Formula	Space group	System	Theory	Result	measured
Pt (platinum)	-	-	r2SCAN meta-GGA	near-Fermi-level density of states (DOS, window half-width ≈ 0.2 eV) 1.754 states/eV per atom; average v$_F$ 4.269 10⁵ m/s; melting temperature 1552 K	melting point 2045 K (cubic)
In2Al3P2As3	R3m	at 4 GPa	DFT (PBEsol)	atomic volume 22.6 Å3/atom	-